* Ra$_{2}$SiO$_{4}$ in P2$_{1}$3: r²SCAN (remark: the crystal is unstable) energy to give off solid SiO2 0.85 eV per formula unit of SiO₂